Simulation summary

When monoclinic GaNi2 [C2/m] is calculated with DFT-r2SCAN, the unscreened plasma energy of free electrons is 4.82 eV, the least unscreened plasma energy over polarisations is 3.30 eV, the lowest plasmon is 17.48 eV, the plasmonic quality −ε1/ε2 at 633 nm is 0.51, the sunlight absorbed by an opaque piece is 37 % and the daylight through a 10 nm film is 29 %.

When orthorhombic C2In3Y7 [Cmmm] is calculated with DFT-r2SCAN, the mean interband ε2 from 800 to 2500 nm is 16.

When PbThI6 [P-31c] is calculated with r2SCAN+rVV10, the elastic constant (C11) is 27.9 GPa, the elastic constant (C12) is 12.5 GPa, the elastic constant (C13) is 13.9 GPa, the elastic constant (C33) is 27.8 GPa, the elastic constant (C44) is 11.2 GPa and the elastic constant (C15) is 2.4 GPa.

We ran DFT-r2SCAN on alpha-Si3Ta5 and found that its interband ε2 (3 eV) is 14 and its interband ε2 (5 eV) is 12.

We ran r2SCAN+rVV10 on rhombohedral GdLa4Se5 [R-3m] and found that its states at the Fermi level is 0.58 per eV per atom.

When Mg3Ir8B6 [Fmmm] is calculated with DFT-r2SCAN, the resistivity times mean free path along worst axis is 34.0 ×10⁻¹⁶ Ω m².

We ran DFT-r2SCAN on monoclinic As4Hf2Pd4Zr [Pm] and found that its elastic constant (C11) is 177 GPa, its elastic constant (C12) is 104 GPa, its elastic constant (C13) is 90.0 GPa, its elastic constant (C22) is 202 GPa, its elastic constant (C23) is 113 GPa and its elastic constant (C33) is 244 GPa.

We ran r2SCAN+rVV10 on monoclinic BiPr2Rb3S6 [C2/m] and found that its electrons per atom (filled shells, Rb 4p) is 6.0, its band centre from the valence band top (filled shells, Rb 4p) is -10.06 eV, its electrons per atom (filled shells, Pr 5d) is 1.8, its electrons per atom (filled shells, Bi 6s) is 2.0, its band centre from the valence band top (filled shells, Bi 6s) is -9.37 eV and its electrons per atom (filled shells, Bi 6p) is 2.1.

When triclinic AlHI [P-1] is calculated with DFT-HSE06, the calculated band gap is 2.92 eV.

When rhombohedral I6RbTl2Y [R3] is calculated with r2SCAN+rVV10, the volume is 46.5 Å³/atom.

We ran DFT-r2SCAN on cubic AgF6Po [Fm-3m] and found that its interband ε2 (3 eV) is 0.03 and its interband ε2 (5 eV) is 0.62.

When rhombohedral CN2Zn [R-3m] is calculated with DFT-r2SCAN, the gap slope with pressure is -7.2 meV/GPa, the calculated gap slope with log volume is 0.81 eV, the calculated least direct gap slope with log volume is -3.90 eV and the hydrostatic bulk modulus is 113 GPa.

We ran r2SCAN+rVV10 on cubic Ca6Te8Th [Fm-3m] and found that its volume is 34.0 Å³/atom.

When orthorhombic CZnZr3 [Cmcm] is calculated with DFT-r2SCAN, the volume is 17.8 Å³/atom.

We ran r2SCAN shifted to the HSE06 gap on tetragonal B2Cu2O6Sr [I4/mcm] and found that its onset of direct absorption at 1 per μm is 3.99 eV, its calculated onset above band gap is 0.14 eV, its onset of direct absorption at 10 per μm is 3.99 eV, its direct absorption at 589 nm is 0.00 per μm and its efficiency of an ideal solar cell 0.5 μm thick by direct absorption is 0.0 %.

When KCe2Br7 [Cmmm] is calculated with r2SCAN+U shifted to the HSE06 gap, the onset of direct absorption at 1 per μm is 4.97 eV, the calculated onset above band gap is 0.74 eV, the onset of direct absorption at 10 per μm is 5.86 eV, the direct absorption at 589 nm is 0.00 per μm and the efficiency of an ideal solar cell 0.5 μm thick by direct absorption is 0.0 %.

When monoclinic PaRb2Te6Y2 [C2/m] is calculated with r2SCAN+rVV10, the magnetisation is 0.027 T.

When VIrGe [P-6m2] is calculated with DFT-r2SCAN, the sizes of spin moments (with spin-orbit coupling, V) is 1.62 μB.

When triclinic IrO7P2 [P-1] is calculated with DFT-r2SCAN, the electrons per atom (filled shells, Ir 5d) is 6.7, the band centre from the valence band top (filled shells, Ir 5d) is -3.23 eV, the electrons per atom (filled shells, P 3p) is 1.1, the band centre from the valence band top (filled shells, P 3p) is -6.99 eV, the electrons per atom (filled shells, O 2p) is 5.0 and the band centre from the valence band top (filled shells, O 2p) is -4.67 eV.

When tetragonal Pb3Se4Sn [P4/mmm] is calculated with r2SCAN+rVV10, the electrons per atom (filled shells, Se 4p) is 4.6 and the band centre from the Fermi level (filled shells, Se 4p) is -3.12 eV.

When Na2TiPoO6 [R3] is calculated with r2SCAN shifted to the HSE06 gap, the onset of direct absorption at 1 per μm is 2.89 eV, the calculated onset above band gap is 0.04 eV, the onset of direct absorption at 10 per μm is 3.39 eV, the direct absorption at 589 nm is 0.00 per μm and the efficiency of an ideal solar cell 0.5 μm thick by direct absorption is 5.7 %.

When hexagonal MnSn [P6_3/mmc] is calculated with DFT-r2SCAN, the formation energy is 0.01 eV/atom.

We ran DFT-HSE06 on orthorhombic MgPaS5Sr2 [Cmc2_1] and found that its calculated band gap is 1.80 eV.

We ran DFT-r2SCAN on trigonal AsO6SbZn [P-31c] and found that its field gradient Vzz (O) is -12.6 ×10²¹ V/m², its field gradient's asymmetry (O) is 0.48, its quadrupole coupling size (O) is 7.82 MHz and its highest NQR line (O) is 2.25 MHz.